DFT results

compound; space group; functional; result
Rb₃IO₅; Cmcm, orthorhombic; DFT (r2SCAN); "iodine electric field gradient (Vzz) -4.42 ×10²¹ V/m²; EFG asymmetry parameter η at the I site 0.62; I quadrupolar coupling magnitude 73.6 MHz; highest pure quadrupole resonance frequency of iodine 20.7 MHz"
Pb₂BrF₃; C2/m, monoclinic; r2SCAN shifted to the HSE06 gap; "refractive index n for 589 nm light polarised almost normal to the a–b plane 2.00; refractive index along the b axis at 589 nm 2.06; index of refraction at 8° to the a-axis for a wavelength of 589 nm 2.09"
Sr3Zn2Ga2; C2/m; DFT (r2SCAN); "bare intraband plasma frequency ħω_p 3.09 eV; minimum unscreened ħω_p over polarizations 2.01 eV; lowest plasmon frequency 10.65 eV; −Re(ε)/Im(ε) at a wavelength of 633 nm 0.24; total solar absorptance of an opaque surface 45 %; visible transmittance T_vis at a film thickness of 10 nm 38 %"
CsCuF₆; R3̄m, rhombohedral; DFT (r2SCAN); "hole effective mass in the ab plane 5.3 m_0; hole effective mass along c 12 m_0"
Ba₆Pd₂S; P2₁/c, monoclinic; DFT (r2SCAN); "Ba 5p orbital occupancy per atom 6.0; normalized first moment of the occupied Ba 5p projected density of states about EF -14.43 eV; Pd 4d orbital occupancy per atom 9.7; normalized first moment of the occupied Pd 4d projected density of states about EF -2.67 eV; S 3p orbital occupancy per atom 5.5; normalized first moment of the occupied S 3p projected density of states about EF -3.78 eV"
SrCaPd₂As₂; P3̄m1, trigonal; DFT (r2SCAN); E_form -1.06 eV/atom
LaMg₅Ag₂; Immm, orthorhombic; DFT (r2SCAN); "reflectivity for light of wavelength 450 nm 59 %; reflectivity for light of wavelength 550 nm 68 %; reflectivity for light of wavelength 633 nm 75 %; reflectivity for light of wavelength 650 nm 76 %"
MnFe₃Cr₂(PO₄)₆; P1, triclinic; r2SCAN+U; "energy above the convex hull 55 meV atom⁻¹; D_calc 3.53 g/cm³"
monoclinic InPO₄·2H₂O; -; DFT (r2SCAN); "P 3p orbital occupancy per atom 1.0; centre of gravity of the occupied P 3p states with respect to the top of the valence band -4.51 eV; O 2p orbital occupancy per atom 5.0; centre of gravity of the occupied O 2p states with respect to the top of the valence band -2.69 eV"
Sc₆CuGa₅; Cmmm, orthorhombic; DFT (r2SCAN); "Sc–Ga nearest-neighbor distance 2.82 Å; Sc–Cu nearest-neighbor distance 2.85 Å"
CuPd₂O₅; C2/c, monoclinic; DFT (r2SCAN); spacing between the uppermost valence band and the next one of like spin 0.11 eV
C12H12Br2N8; C2/c; hybrid DFT (HSE06); "calculated smallest direct band-gap energy Eg,dir 4.17 eV; calculated band gap with SOC 4.17 eV"
ScAlSn; Cmcm; DFT (r2SCAN); "optical dielectric constant (real part, 633 nm) 1.1; absorptive part ε2 of the complex permittivity for 633 nm light 21"
Ba₃In₂TeO₉; Immm, orthorhombic; DFT (r2SCAN); "Te–O nearest-neighbor distance 1.93 Å; In–O nearest-neighbor distance 2.01 Å; Ba–O nearest-neighbor distance 2.83 Å"
Y₂NbNi₉; P4/mmm, tetragonal; DFT (r2SCAN); "PDOS(EF) of yttrium 4d orbitals per eV per atom of Y 0.088; PDOS(EF) of niobium 4d orbitals per eV per atom of Nb 0.19; PDOS(EF) of nickel 3d orbitals per eV per atom of Ni 0.20"
C18H14O; P-1; r2SCAN+rVV10; atomic volume 8.9 Å³ per atom
LaYPd₄Sn₂; P6̄m2, hexagonal; DFT (r2SCAN); "imaginary part of the dielectric constant due to interband transitions at 0.5 eV 54; imaginary part of the dielectric constant due to interband transitions at 0.75 eV 31; imaginary part of the dielectric constant due to interband transitions at 1 eV 22; imaginary part of the dielectric constant due to interband transitions at 1.25 eV 13; imaginary part of the dielectric constant due to interband transitions at 1.5 eV 10; imaginary part of the dielectric constant due to interband transitions at 2 eV 4.7"
BaZn₂Al₂; I4/mmm, tetragonal; DFT (r2SCAN); "Zn quadrupolar coupling magnitude 0.882 MHz; highest pure quadrupole resonance frequency of zinc 0.265 MHz; aluminum electric field gradient (Vzz) -1.42 ×10²¹ V/m²; EFG asymmetry parameter η at the Al site 0.00; Al quadrupolar coupling magnitude 5.03 MHz; highest pure quadrupole resonance frequency of aluminum 1.51 MHz"
K₃NpF₈; I4/mmm, tetragonal; DFT (r2SCAN); E_form -3.41 eV/atom
ScMgPtAu; F4̄3m, cubic; DFT (r2SCAN); "bare intraband plasma frequency ħω_p 7.10 eV; lowest plasmon frequency 11.66 eV; −Re(ε)/Im(ε) at a wavelength of 633 nm 1.8; total solar absorptance of an opaque surface 26 %; visible transmittance T_vis at a film thickness of 10 nm 54 %; mean imaginary dielectric constant ε₂ due to interband transitions at wavelengths of 800 to 2500 nm 26"
BaAg₅; P6/mmm, hexagonal; DFT (r2SCAN); "CIE 1976 lightness 88; CIELAB a* (+ red, − green) -1; b* 7; C* (CIELAB color) 7"
Zr4GaC2; Cmcm; DFT (r2SCAN); "CIE 1976 lightness 71; CIELAB a* (+ red, − green) 0.00; b* -2; C* (CIELAB color) 2"
Y₃Pd₃In₂Sn; Amm2, orthorhombic; DFT (r2SCAN); "ħω_p 3.57 eV; root-mean-square Fermi velocity 4.54 ×10⁵ m/s; product of resistivity and mean free path 19.4 ×10⁻¹⁶ Ω m²; lowest Drude plasma frequency 2.54 eV; largest principal value of ωp 4.86 eV; figure of merit ρλ along the optimal transport axis 11.0 ×10⁻¹⁶ Ω m²"
Ba₄AgIn₂; I4/mmm, tetragonal; DFT (r2SCAN); atomic volume 42.3 Å³ per atom